La2IrSn in Cmcm was studied in r²SCAN, where its distance between the nearest iridium and tin atoms equals 2.82 Å and its distance between the nearest lanthanum and iridium atoms equals 2.86 Å.
Within HSE, C7H16AgN3O4 in #2 is found to have a calculated band-gap energy of 5.24 eV.
CoMnCrO4 in #91 was studied in r²SCAN+U, where its V/N equals 10.6 Å^3/atom.
Within r²SCAN, Rb2Al(IO3)6 in #148 is found to have a saturation magnetization of 0.020 T and a spin polarization at the Fermi level of -16 %.
Within r²SCAN, Na2LiPt2O6 in #12 is found to have an electron occupation of the 5d subshell per platinum atom of 7.5, a DOS-weighted average of E − E_F over occupied Pt 5d states of -3.93 eV, an electron occupation of the 2p subshell per oxygen atom of 4.9 and a DOS-weighted average of E − E_F over occupied O 2p states of -3.26 eV.
Within r²SCAN+U, Ba7CuFe6F34 in C2/m is found to have a distance between the nearest copper and fluorine atoms of 1.86 Å, a distance between the nearest iron and fluorine atoms of 1.91 Å and a distance between the nearest barium and fluorine atoms of 2.59 Å.
Within r²SCAN, SnTa3S6 in P63/mcm is found to have an electron occupation of the 5s subshell per tin atom of 1.9, a DOS-weighted average of E − E_F over occupied Sn 5s states of -5.99 eV, an electron occupation of the 5p subshell per tin atom of 1.5, an electron occupation of the 5d subshell per tantalum atom of 4.0, an electron occupation of the 3p subshell per sulfur atom of 4.5 and a DOS-weighted average of E − E_F over occupied S 3p states of -3.97 eV.
Within r²SCAN, Mg2Zr3Au3 in #193 is found to have an interband part of Im ε(ω) at a photon energy of 3 eV of 11 and an interband part of Im ε(ω) at a photon energy of 5 eV of 6.7.
MnCl2F in #12 was studied in HSE, where its calculated band-gap energy equals 1.31 eV.
potassium hexafluoroplatinate(V) in #148 was studied in r²SCAN, where its D(E_F) equals 0.76 per eV per atom.
CsNaTiF6 in #57 was studied in r²SCAN, where its elastic constant C11 equals 58.2 GPa, its elastic constant C12 equals 31.1 GPa, its elastic constant C13 equals 17.2 GPa, its elastic constant C22 equals 39.7 GPa, its elastic constant C23 equals 15.2 GPa and its elastic constant C33 equals 69.2 GPa.
Ca3Zn4Ge2 in #12 was studied in r²SCAN, where its bare plasma frequency ω_pl equals 3.68 eV, its root-mean-square Fermi velocity equals 6.25 ×10⁵ m/s, its ρ·λ equals 24.0 ×10⁻¹⁶ Ω m², its minimum unscreened plasma frequency equals 2.89 eV, its plasma frequency along the direction where it is highest equals 4.25 eV and its best-axis ρλ equals 17.5 ×10⁻¹⁶ Ω m².
Within r²SCAN, Sc4IrGa3 in #25 is found to have a scandium 3d density of states at the Fermi energy per eV per scandium atom of 0.77, an iridium 5d density of states at the Fermi energy per eV per iridium atom of 0.44, a gallium 4s density of states at the Fermi energy per eV per gallium atom of 0.020 and a gallium 4p density of states at the Fermi energy per eV per gallium atom of 0.34.
Fr2In2As2O in #12 was studied in r²SCAN+rVV10, where its energy above hull (E_hull) equals 0.0 meV/atom, its mass density equals 6.59 g/cm³ and its E_form (SOC) equals -0.915 eV atom⁻¹.
Mn6Si5 in #72 was studied in r²SCAN, where its relative change in magnetic moment per unit volumetric strain, (dM/M)/(dV/V) equals 0.93 and its bulk modulus −V(∂P/∂V) equals 157 GPa.
Within r²SCAN, PdPt2Cu5 in #139 is found to have a CIELAB lightness L* of 84, a redness (a*) of 0.00, a b* of 7 and a chroma C* of 7.
CsAcVS4 in #11 was studied in r²SCAN+rVV10, where its occupied V 3d band center relative to the valence band maximum equals -3.13 eV, its electron occupation of the 3p subshell per sulfur atom equals 4.7 and its occupied S 3p band center relative to the valence band maximum equals -3.20 eV.
Within r²SCAN shifted to the HSE06 gap+SOC, Cs2In2Bi2O in #12 is found to have a b-axis refractive index at 589 nm of 3.41, a refractive index along a* (λ = 589 nm) of 2.89 and a refractive index along the c axis at 589 nm of 3.23.
Within r²SCAN+SOC, CuAuGa2S4 in #82 is found to have a spin splitting ΔE_VB of 9 meV, a valence-band spin-splitting coefficient α of 0.19 eV Å, a spin splitting of the conduction band of 0.00 meV and a conduction band spin splitting parameter α_c of 0.11 eV Å.
Sc2Ge in #129 was studied in r²SCAN, where its saturation magnetization equals 0.017 T and its spin polarization at the Fermi level equals 12 %.
Within r²SCAN+rVV10, CrAsS3 in Pnma is found to have a spacing between the uppermost valence band and the next one of like spin of 0.12 eV.
Within HSE, BaGdCuTeSe2 in #63 is found to have a calculated E_g (direct) of 1.68 eV and a calculated electronic band gap E_g with SOC included of 1.39 eV.
MgZn3Ga in #11 was studied in r²SCAN (remark: metallic, and in good metals electrons carry most of the heat), where its B/G equals 2.50, its longitudinal wave velocity equals 3.49 km/s, its transverse elastic wave velocity v_t equals 1.78 km/s, its average speed of sound equals 2.00 km/s, its Θ_D equals 233 K and its minimum lattice contribution to the thermal conductivity equals 0.60 W m⁻¹ K⁻¹.
N3S4O2F in #14 was studied in r²SCAN+rVV10, where its calculated band-gap energy equals 2.19 eV.
Within r²SCAN, Rh2ZnIn2 in #127 (remark: metallic, and in good metals electrons carry most of the heat) is found to have a B/G of 2.92, a longitudinal wave velocity of 4.61 km/s, a transverse elastic wave velocity v_t of 2.24 km/s, an average speed of sound of 2.51 km/s, a Θ_D of 290 K and a minimum lattice contribution to the thermal conductivity of 0.76 W m⁻¹ K⁻¹.
K2CaSnBr6 in #146 was studied in r²SCAN+rVV10, where its VB1–VB2 splitting equals 1.11 eV.
Within r²SCAN, Mo5Al22 in #43 is found to have an electron occupation of the 4d subshell per molybdenum atom of 5.8, a DOS-weighted average of E − E_F over occupied Mo 4d states of -2.15 eV, an electron occupation of the 3p subshell per aluminum atom of 2.1 and a DOS-weighted average of E − E_F over occupied Al 3p states of -4.26 eV.
Al3Pu(BO3)4 in #5 was studied in r²SCAN, where its magnetic moment on the plutonium atom equals 4.43 μB.
CuAs4S3Cl in #57 was studied in r²SCAN+SOC, where its r2SCAN E_g w/ SOC equals 1.75 eV.
TiNiAl2 in #123 was studied in r²SCAN, where its unscreened Drude ħω_p equals 3.83 eV, its minimum unscreened plasma energy over polarizations equals 2.72 eV, its lowest plasmon frequency equals 17.23 eV, its −Re(ε)/Im(ε) at a wavelength of 633 nm equals 0.03, its α_s (opaque sample) equals 43 % and its visible light transmittance of a 10 nm film equals 30 %.
C9H6Cd2Cl3N7 in #4 was studied in r²SCAN+rVV10 shifted to the HSE06 gap, where its b-axis refractive index at 589 nm equals 1.67, its n(589 nm) at 18° from the a axis equals 1.88 and its refractive index n for 589 nm light polarised at 16° to the c axis equals 2.05.
Within r²SCAN, Rb2Pt(OH)6 in #148 is found to have a VB1–VB2 splitting of 0.19 eV.